Task: estimate the v2-sregTM result for AlCuPt2 (space group P2/m) (+1% [001] uniaxial strain).
Answer: density of states within about 0.2 eV of the Fermi level 0.480 states/eV per atom and mean Fermi velocity 5.144 10⁵ m/s